DFT results

Q: What does first-order quasi-harmonic phonons in HSE06 (with r²SCAN's k-mesh correction) give for β-NaFeO2-type magnesium silicon nitride?
A: The max. CLTE in any direction (300 K, HSE06) is 6.1 ppm/K and the HSE06 maximum axial CTE magnitude at 300 K is 6.1 ppm/K.